Task: estimate the vdW-DF3-opt2 result for Pd.
Answer: Pd spin moment 0.13 μB